Computed values

HfSiO4 in non-crystalline form, reaction Hf-O + H2S → Hf-SH + H-O of one molecule with one Hf-O bond, averaged over 3 representative bonds
functional: r2SCAN+rVV10
remark: barely checked against measurements; a learned potential made the glass; probably about 0.2 eV too low, to judge by coupled cluster on molecules; the search is unsure in glasses with a metal; many such bonds gave no path; at some sites the attacked bond doesn't fully break; at some sites it includes a lasting rearrangement of the glass
transition-state energy relative to the gas-phase molecule and pristine glass: 1.55 eV

borophosphosilicate glass with three B and two P to 14 Si (modelled as Si28B6P4O75), reaction B-O + H2S → B-SH + H-O of one molecule with one B-O bond, at one 1.37 Å bond picked for a low transition state, with the attacked B bonded to 3 O, and the leaving O to 1 B and 1 Si at an angle of 127° to the bond
functional: PBE0-D3(BJ) on r2SCAN+rVV10 geometries
remark: barely checked against measurements; the glass is a bond-switching model; probably about 0.2 eV too low, to judge by coupled cluster on molecules
transition-state energy relative to the gas-phase molecule and pristine glass: 1.05 eV
barrier to reaction from the molecule's energetically most favourable state beside the bond: 1.19 eV

SnO2 in non-crystalline form, reaction Sn-O + NH3 → Sn-NH2 + H-O of one molecule with one Sn-O bond, lowest-lying among such bonds considered
functional: rev-vdW-DF2 on r2SCAN+rVV10 geometries
remark: barely checked against measurements; a learned potential made the glass; probably about 0.2 eV too low, to judge by coupled cluster on molecules; the search is unsure in glasses with a metal; the attacked bond doesn't fully break
transition-state energy relative to the gas-phase molecule and pristine glass: 0.61 eV

F-terminated Si(100)-(2×1), one F per dimer atom, etch step Br(g) → Br (on its neighbour Si), with the surface's Si-Si parted (the first reaction of Br• near the Si-Si dimer bond of (*Si)2(*SiF)SiF), A = 1.18 nm² per surface cell
functional: rev-vdW-DF2//r2SCAN+rVV10
remark: r2SCAN+rVV10 missed its lab check on barriers; a barrierless path may exist; a lower path may exist; another bond may react more easily; its electronic state is in doubt; other bonds change too; semilocal DFT tends to lower or remove radicals' barriers; the etchant has already bound at the start; the path was followed in a higher electronic state; the saddle may be that of another motion; without the halogen atom's spin-orbit coupling
transition state energy with respect to the separated reactants: -1.16 eV

Na2Si2O5 in non-crystalline form, reaction Na-O + NH3 → Na-NH2 + H-O of one molecule with one Na-O bond, at one 2.27 Å bond chosen for a low-lying TS, where the attacked Na has 4 O neighbors and the leaving O has 1 Si and 3 Na, at 88°, 120° and 139° to the bond
functional: PBE0-D3(BJ) on r2SCAN+rVV10 geometries
remark: barely checked against measurements; a learned potential made the glass; other bonds change too; probably about 0.2 eV too low, to judge by coupled cluster on molecules; the search is unsure in glasses with a metal; includes a lasting rearrangement of the glass; a higher saddle may lie on the way
transition-state energy relative to the gas-phase molecule and pristine glass: 0.38 eV

Ta2O5 in non-crystalline form, reaction Ta-O + CH3OH → Ta-OCH3 + H-O of one molecule with one Ta-O bond, attack at the Ta of one TaO6 unit, 2.11 Å bond taken as typical, leaving O shared by 3 Ta at 104° and 127° to this bond
functional: r2SCAN on r2SCAN+rVV10 geometries
remark: barely checked against measurements; a learned potential made the glass; other bonds change too; probably about 0.2 eV too low, to judge by coupled cluster on molecules; the search is unsure in glasses with a metal; the attacked bond doesn't fully break; includes a lasting rearrangement of the glass
transition-state energy relative to the gas-phase molecule and pristine glass: 2.63 eV

LaAlO3 in non-crystalline form, reaction Al-O + NH3 → Al-NH2 + H-O of one molecule with one Al-O bond, for a representative 1.79 Å bond between the Al under attack (bound to 4 O) and the leaving-group O (bound to 2 Al and 1 La, at 93° and 126° to the bond)
functional: r2SCAN+rVV10
remark: barely checked against measurements; a learned potential made the glass; other bonds change too; probably about 0.2 eV too low, to judge by coupled cluster on molecules; the search is unsure in glasses with a metal; the attacked bond doesn't fully break; includes a lasting rearrangement of the glass
transition-state energy relative to the gas-phase molecule and pristine glass: 2.22 eV

non-crystalline SiC hydrogenated to 42 at.% H (cell formula Si40C44H60), reaction Si-CH3 + HBr → Si-Br + CH4 of one molecule with one Si-CH3 bond, at one 1.88 Å bond chosen for a low-lying TS, where the attacked Si has 4 C neighbors and the leaving C has 3 H and 1 Si, at 106°, 108° and 120° to the bond
functional: r2SCAN on r2SCAN+rVV10 geometries
remark: barely checked against measurements; the glass is a bond-switching model; probably about 0.2 eV too low, to judge by coupled cluster on molecules
transition-state energy relative to the gas-phase molecule and pristine glass: 1.65 eV
barrier to reaction from the molecule's energetically most favourable state beside the bond: 0.71 eV

amorphous As2Se3, reaction As-Se + NH3 → As-NH2 + H-Se of one molecule with one As-Se bond, lowest found in a search over such bonds
functional: r2SCAN+rVV10
remark: barely checked against measurements; a learned potential made the glass; probably about 0.2 eV too low, to judge by coupled cluster on molecules
transition-state energy relative to the gas-phase molecule and pristine glass: 0.69 eV

densified a-SiO2, reaction Si-O + HCl → Si-Cl + H-O of one molecule with one Si-O bond, for one 1.65 Å Si–O bond selected for low product energy, attacked Si coordinated by 4 O, leaving O by 2 Si, Si–O–Si angle 123°
functional: PBE0-D3(BJ) on r2SCAN+rVV10 geometries
remark: barely checked against measurements; the glass is a bond-switching model; probably about 0.2 eV too low, to judge by coupled cluster on molecules
transition-state energy relative to the gas-phase molecule and pristine glass: 1.14 eV
barrier to reaction from the molecule's energetically most favourable state beside the bond: 0.58 eV

La2Hf2O7 in non-crystalline form, reaction Hf-O + NH3 → Hf-NH2 + H-O of one molecule with one Hf-O bond, at one 1.99 Å bond picked for a low product, with the attacked Hf bonded to 5 O, and the leaving O to 2 Hf and 2 La at angles of 95°, 124° and 127° to the bond
functional: rev-vdW-DF2 on r2SCAN+rVV10 geometries
remark: barely checked against measurements; a learned potential made the glass; other bonds change too; probably about 0.2 eV too low, to judge by coupled cluster on molecules; the search is unsure in glasses with a metal; the attacked bond doesn't fully break; a higher saddle may lie on the way
transition-state energy relative to the gas-phase molecule and pristine glass: 1.07 eV

Al3O3N in non-crystalline form, reaction Al-N + H2 → Al-H + H-N of one molecule with one Al-N bond, lowest-lying among such bonds considered
functional: PBE0-D3(BJ) on r2SCAN+rVV10 geometries
remark: barely checked against measurements; a learned potential made the glass; probably about 0.2 eV too low, to judge by coupled cluster on molecules; the search is unsure in glasses with a metal
transition-state energy relative to the gas-phase molecule and pristine glass: 1.14 eV

H12Si108 model of a-Si:H with 10% H, reaction Si-Si + CH3OH → Si-OCH3 + H-Si of one molecule with one Si-Si bond, at one 2.43 Å bond picked for a low product, with the attacked Si bonded to 4 Si, and the leaving Si to 4 Si at angles of 62°, 91° and 119° to the bond
functional: r2SCAN on r2SCAN+rVV10 geometries
remark: barely checked against measurements; a learned potential made the glass; other bonds change too; some cells of the glass have a lower form; probably about 0.2 eV too low, to judge by coupled cluster on molecules; a higher saddle may lie on the way
transition-state energy relative to the gas-phase molecule and pristine glass: 1.99 eV

organosilicate glass (SiCOH) with CH2 as a quarter of its bridges (modelled as Si32C16O48H32), reaction Si-O + CH3OH → Si-OCH3 + H-O of one molecule with one Si-O bond, at one 1.62 Å bond picked as typical, with the attacked Si bonded to 4 O, and the leaving O to 2 Si at an angle of 128° to the bond
functional: rev-vdW-DF2 on r2SCAN+rVV10 geometries
remark: barely checked against measurements; the glass is a bond-switching model; probably about 0.2 eV too low, to judge by coupled cluster on molecules
transition-state energy relative to the gas-phase molecule and pristine glass: 1.59 eV
barrier to reaction from the molecule's energetically most favourable state beside the bond: 2.04 eV

Al2SiO5 in non-crystalline form, reaction Si-O + H2 → Si-H + H-O of one molecule with one Si-O bond, one site chosen for a low-lying TS, bond length 1.57 Å, attacked Si neighbors: 4 O, leaving O neighbors: 1 Si + 1 Al, Si–O–Al angle: 121°
functional: r2SCAN on r2SCAN+rVV10 geometries
remark: barely checked against measurements; a learned potential made the glass; other bonds change too; probably about 0.2 eV too low, to judge by coupled cluster on molecules; the search is unsure in glasses with a metal; the attacked bond doesn't fully break
transition-state energy relative to the gas-phase molecule and pristine glass: 1.79 eV
barrier to reaction from the molecule's energetically most favourable state beside the bond: 1.57 eV

GeS2 in non-crystalline form, reaction Ge-S + NH3 → Ge-NH2 + H-S of one molecule with one Ge-S bond, averaged over 3 representative bonds
functional: r2SCAN on r2SCAN+rVV10 geometries
remark: barely checked against measurements; a learned potential made the glass; probably about 0.2 eV too low, to judge by coupled cluster on molecules; at some sites a higher saddle may lie on the way
transition-state energy relative to the gas-phase molecule and pristine glass: 1.25 eV

La2O3 in non-crystalline form, reaction La-O + H2 → La-H + H-O of one molecule with one La-O bond, lowest-lying among such bonds considered
functional: r2SCAN on r2SCAN+rVV10 geometries
remark: barely checked against measurements; a learned potential made the glass; probably about 0.2 eV too low, to judge by coupled cluster on molecules; the search is unsure in glasses with a metal; not counting bonds whose product is barely a minimum; the attacked bond doesn't fully break
transition-state energy relative to the gas-phase molecule and pristine glass: 0.23 eV

amorphous Si4O5N2, reaction Si-N + H2 → Si-H + H-N of one molecule with one Si-N bond, at one 1.8 Å bond picked for a low transition state, with the attacked Si bonded to 3 N and 1 O, and the leaving N to 3 Si at angles of 88° and 129° to the bond
functional: r2SCAN on r2SCAN+rVV10 geometries
remark: barely checked against measurements; a learned potential made the glass; probably about 0.2 eV too low, to judge by coupled cluster on molecules
transition-state energy relative to the gas-phase molecule and pristine glass: 1.48 eV
barrier to reaction from the molecule's energetically most favourable state beside the bond: 1.51 eV

amorphous SiBCN with 8% H (modelled as Si28B24N54C8H10), reaction Si-N + CH3OH → Si-OCH3 + H-N of one molecule with one Si-N bond, lowest found in a search over such bonds
functional: r2SCAN on r2SCAN+rVV10 geometries
remark: barely checked against measurements; the glass is a bond-switching model; this glass's gap and easiest reactions may be those of defects; probably about 0.2 eV too low, to judge by coupled cluster on molecules
transition-state energy relative to the gas-phase molecule and pristine glass: -0.23 eV

amorphous SiO2 (OH/Si = 1/6, modeled as Si36O75H6), reaction Si-O + CH3OH → Si-OCH3 + H-O of one molecule with one Si-O bond, at a typical Si–O–Si linkage of 132°, breaking bond 1.64 Å, target Si bonded to 4 O, leaving O to 2 Si
functional: r2SCAN+rVV10
remark: barely checked against measurements; the glass is a bond-switching model; probably about 0.2 eV too low, to judge by coupled cluster on molecules; leaves out any barrier to the bond's final parting; includes a lasting rearrangement of the glass
transition-state energy relative to the gas-phase molecule and pristine glass: 1.54 eV

Hf2Si2O5N2 in non-crystalline form, reaction Hf-N + H2 → Hf-H + H-N of one molecule with one Hf-N bond, one 2.01 Å bond chosen for a low-energy saddle point, first shell 3 O + 2 N around the attacked Hf and 4 Hf around the leaving N, whose remaining bonds make angles of 96°, 103° and 151° with that bond
functional: rev-vdW-DF2 on r2SCAN+rVV10 geometries
remark: barely checked against measurements; a learned potential made the glass; probably about 0.2 eV too low, to judge by coupled cluster on molecules; the search is unsure in glasses with a metal; the attacked bond doesn't fully break
transition-state energy relative to the gas-phase molecule and pristine glass: 0.57 eV
barrier to reaction from the molecule's energetically most favourable state beside the bond: 0.43 eV

Zr2Al2O7 in non-crystalline form, reaction Zr-O + NH3 → Zr-NH2 + H-O of one molecule with one Zr-O bond, at one representative 2.17 Å Zr–O bond, attacked Zr coordinated by 8 O, leaving O by 1 Al and 2 Zr at 97° and 112° to that bond
functional: rev-vdW-DF2 on r2SCAN+rVV10 geometries
remark: barely checked against measurements; a learned potential made the glass; other bonds change too; probably about 0.2 eV too low, to judge by coupled cluster on molecules; the search is unsure in glasses with a metal; the attacked bond doesn't fully break
transition-state energy relative to the gas-phase molecule and pristine glass: 3.70 eV

Y2Si2O7 in non-crystalline form, reaction Si-O + NH3 → Si-NH2 + H-O of one molecule with one Si-O bond, local geometry of one site picked for a low-energy final state: 1.65 Å bond from the attacked Si (4 O ligands) to the leaving O (bound to 1 Si and 2 Y, angles to the bond 92° and 122°)
functional: r2SCAN+rVV10
remark: barely checked against measurements; a learned potential made the glass; other bonds change too; probably about 0.2 eV too low, to judge by coupled cluster on molecules; the search is unsure in glasses with a metal
transition-state energy relative to the gas-phase molecule and pristine glass: 2.07 eV

amorphous ZrSiO4, reaction Si-O + H2 → Si-H + H-O of one molecule with one Si-O bond, at one 1.67 Å bond picked for a low product, with the attacked Si bonded to 4 O, and the leaving O to 1 Si and 2 Zr at angles of 98° and 105° to the bond
functional: rev-vdW-DF2 on r2SCAN+rVV10 geometries
remark: barely checked against measurements; a learned potential made the glass; probably about 0.2 eV too low, to judge by coupled cluster on molecules; the search is unsure in glasses with a metal
transition-state energy relative to the gas-phase molecule and pristine glass: 1.70 eV
barrier to reaction from the molecule's energetically most favourable state beside the bond: 1.73 eV

GaN(0001) with every outermost Ga singly capped (OH:H2O = 3:1), etch step *Ga + *OH + HF(g) + H2O(g) → *Ga-F + H2O(g) + H2O(g) (HF turning OH into H2O, with H2O as the proton's relay), A = 1.05 nm² per surface cell
functional: RPBE//r2SCAN+rVV10
remark: not checked against measurements; a barrierless path may exist; a lower path may exist; the polar slab has an unscreened field; the surface is metastable, as it has a lower form
transition state energy with respect to the separated reactants: 0.21 eV

Si3N4 (amorphous, surface NH2: 4.3 nm⁻², surface NH: 4.3 nm⁻²), etch step (*N)2(*NH)Si(NH2) + HF(g) + NH3(g) → (*N)2(*NH)SiF + NH3(g) + NH3(g) (HF replacing NH2, with NH3 as the proton's relay), Si center with Si-N distances of 1.71, 1.71, 1.81 and 1.85 Å before reaction, 1.71 Å bond cleaved, 1.16 nm² simulation cell
functional: rev-vdW-DF2//r2SCAN+rVV10
remark: r2SCAN+rVV10 missed its lab check on barriers; its edge-sharing tetrahedra may be unusually reactive; one patch of a glass that a learned potential made; one site of one small amorphous model; the surface is metastable, as it has a lower form
TS energy relative to isolated reactants: -0.54 eV
reverse activation energy relative to the adsorbed products: 1.09 eV

amorphous InGaZnO4, reaction Zn-O + NH3 → Zn-NH2 + H-O of one molecule with one Zn-O bond, at one 1.97 Å bond picked for a low transition state, with the attacked Zn bonded to 5 O, and the leaving O to 2 Zn, 1 Ga and 1 In at angles of 91°, 104° and 148° to the bond
functional: PBE0-D3(BJ) on r2SCAN+rVV10 geometries
remark: barely checked against measurements; a learned potential made the glass; other bonds change too; probably about 0.2 eV too low, to judge by coupled cluster on molecules; the search is unsure in glasses with a metal; the attacked bond doesn't fully break; includes a lasting rearrangement of the glass; a higher saddle may lie on the way
transition-state energy relative to the gas-phase molecule and pristine glass: -0.02 eV

La2Si2O7 in non-crystalline form, reaction Si-O + NH3 → Si-NH2 + H-O of one molecule with one Si-O bond, at one 1.63 Å bond of the attacked SiO4 unit, selected for low transition-state energy, the leaving O bound to 1 Si and 2 La at 100° and 130° from the bond
functional: r2SCAN+rVV10
remark: barely checked against measurements; a learned potential made the glass; other bonds change too; probably about 0.2 eV too low, to judge by coupled cluster on molecules; the search is unsure in glasses with a metal; the highest of 3 saddles; includes a lasting rearrangement of the glass
transition-state energy relative to the gas-phase molecule and pristine glass: 0.39 eV

GeSe2 in non-crystalline form, reaction Se-Se + H2S → Se-SH + H-Se of one molecule with one Se-Se bond, at one 2.34 Å bond picked for a low transition state and for a low product, with the attacked Se bonded to 1 Se and 1 Ge, and the leaving Se to 1 Se and 1 Ge at an angle of 101° to the bond
functional: rev-vdW-DF2 on r2SCAN+rVV10 geometries
remark: barely checked against measurements; a learned potential made the glass; other bonds change too; probably about 0.2 eV too low, to judge by coupled cluster on molecules; a higher saddle may lie on the way; counted from a lower form of the glass
transition-state energy relative to the gas-phase molecule and pristine glass: 0.60 eV

PSG with a 1:8 P:Si atomic ratio (modeled as Si32P4O74), reaction Si-O + CH3OH → Si-OCH3 + H-O of one molecule with one Si-O bond, at a typical Si–O–Si linkage of 132°, breaking bond 1.61 Å, target Si bonded to 4 O, leaving O to 2 Si
functional: r2SCAN+rVV10
remark: barely checked against measurements; the glass is a bond-switching model; probably about 0.2 eV too low, to judge by coupled cluster on molecules
transition-state energy relative to the gas-phase molecule and pristine glass: 1.69 eV
barrier to reaction from the molecule's energetically most favourable state beside the bond: 2.32 eV

organosilicate glass (SiCOH) with CH3/Si = 1/3 (Si30C10O55H30 model), reaction Si-CH3 + H2S → Si-SH + CH4 of one molecule with one Si-CH3 bond, attack on Si bonded to 3 O and 1 C, cleaving one typical 1.84 Å bond to C that carries 3 H and 1 Si, at 110°, 111° and 111° to that bond
functional: PBE0-D3(BJ) on r2SCAN+rVV10 geometries
remark: barely checked against measurements; the glass is a bond-switching model; probably about 0.2 eV too low, to judge by coupled cluster on molecules; the saddle has a second imaginary mode
transition-state energy relative to the gas-phase molecule and pristine glass: 2.51 eV
barrier to reaction from the molecule's energetically most favourable state beside the bond: 2.89 eV

7 at.% F-doped silica glass (SiOF) modeled as Si36F8O68, reaction Si-O + HBr → Si-Br + H-O of one molecule with one Si-O bond, at a typical Si–O–Si linkage of 150°, breaking bond 1.62 Å, target Si bonded to 4 O, leaving O to 2 Si
functional: r2SCAN+rVV10
remark: barely checked against measurements; the glass is a bond-switching model; probably about 0.2 eV too low, to judge by coupled cluster on molecules
transition-state energy relative to the gas-phase molecule and pristine glass: 1.57 eV
barrier to reaction from the molecule's energetically most favourable state beside the bond: 1.72 eV